Computed values

Task: estimate the GGA-PBEsol result for La6LuScO2 (space group Fm-3m) (-0.5% isotropic strain within the (001) plane).
Answer: min. optical phonon freq. at Γ (imag. as negative) 48.04 cm-1

Task: estimate the GGA-PBEsol result for Cs2SiS3 (space group C2/m) (-0.75% uniaxial deformation along [010]).
Answer: min. optical phonon freq. at Γ (imag. as negative) 28.73 cm-1, mean high-frequency relative permittivity 3.640 and mean long-wavelength refractive index 1.908

Task: estimate the PET-OMat-S (machine-learned potential) result for WTiRuNi (space group Pmmm).
Answer: min. optical phonon freq. at Γ (imag. as negative) 108.5 cm-1

Task: estimate the GGA-PBEsol result for TiIr (space group Cmmm).
Answer: min. optical phonon freq. at Γ (imag. as negative) 100.9 cm-1

Q: What does PET-MAD-S 1.6+D3(BJ) (machine-learned potential) give for MgPb2I6 (space group C2/m) (uniaxial ε_[010] = +3%, ε_⊥ = 0)?
A: The min. optical phonon freq. at Γ (imag. as negative) is 18.65 cm-1.

Task: estimate the PET-OMat-S (machine-learned potential) result for MgCdSn2P2As2 (space group P1) (uniaxial ε_[100] = +3%, ε_⊥ = 0).
Answer: min. optical phonon freq. at Γ (imag. as negative) 59.55 cm-1

Q: What does HSE give for MgBeZn2Te4 (space group R3m)?
A: The min. optical phonon freq. at Γ (imag. as negative) is 34.26 cm-1.

Q: What does PET-OMat-S (machine-learned potential) give for LaCu4In (space group F-43m) (-1% isotropic strain within the (001) plane)?
A: The min. optical phonon freq. at Γ (imag. as negative) is 99.80 cm-1.

Task: estimate the GGA-PBEsol result for RhPtNiAl3 (space group P3m1).
Answer: min. optical phonon freq. at Γ (imag. as negative) 105.2 cm-1

Task: estimate the MACE-MPA-0 (machine-learned potential) result for CrCoNi2 (space group P4/mmm).
Answer: min. optical phonon freq. at Γ (imag. as negative) 163.7 cm-1

Q: What does r²SCAN give for PdPtAuCu2 (space group Cm) (under 5 GPa)?
A: The min. optical phonon freq. at Γ (imag. as negative) is 100.3 cm-1.

Q: What does SevenNet-l3i5+D3(BJ) (machine-learned potential) give for YGaO2S (space group P4mm)?
A: The min. optical phonon freq. at Γ (imag. as negative) is 141.6 cm-1.

Task: estimate the r²SCAN result for Mo2RhAl (space group Pmmm).
Answer: min. optical phonon freq. at Γ (imag. as negative) 91.78 cm-1

Task: estimate the PET-OMat-S (machine-learned potential) result for Y3Ru2Ni (space group P4/mmm).
Answer: min. optical phonon freq. at Γ (imag. as negative) 62.58 cm-1

Task: estimate the GGA-PBEsol result for Ca2Pd4SiGeP2 (space group Amm2).
Answer: min. optical phonon freq. at Γ (imag. as negative) 91.45 cm-1

Q: What does MACE-MPA-0 (machine-learned potential) give for MnPd2Pb (space group Fm-3m) (with the lattice vectors of MnPd2Sn)?
A: The min. optical phonon freq. at Γ (imag. as negative) is 119.6 cm-1.

Task: estimate the SevenNet-0 (machine-learned potential) result for LiKMoO4 (space group I-4).
Answer: min. optical phonon freq. at Γ (imag. as negative) 74.85 cm-1

Task: estimate the GGA-PBEsol result for TaFeAuAl (space group F-43m) (remark: not the ground state).
Answer: min. optical phonon freq. at Γ (imag. as negative) 126.0 cm-1

Task: estimate the PET-OMat-S (machine-learned potential) result for Ga2AlIn2Sb5 (space group R3m).
Answer: min. optical phonon freq. at Γ (imag. as negative) 27.07 cm-1

Task: estimate the HSE result for Co3PtN (space group Pm-3m) (+1% isotropic strain within the (001) plane).
Answer: min. optical phonon freq. at Γ (imag. as negative) 140.9 cm-1

Task: estimate the HSE result for Li2CdSn (space group F-43m).
Answer: min. optical phonon freq. at Γ (imag. as negative) 128.0 cm-1

Q: What does AM05 give for fluorite calcium difluoride?
A: The min. optical phonon freq. at Γ (imag. as negative) is 252.0 cm-1.

Task: estimate the PET-OMat-S (machine-learned potential) result for InGa2Al2Sb5 (space group Cm).
Answer: min. optical phonon freq. at Γ (imag. as negative) 39.00 cm-1

Q: What does SevenNet-l3i5 (machine-learned potential) give for Pd6In3Hf2Ga (space group Cmmm)?
A: The min. optical phonon freq. at Γ (imag. as negative) is -42.38 cm-1.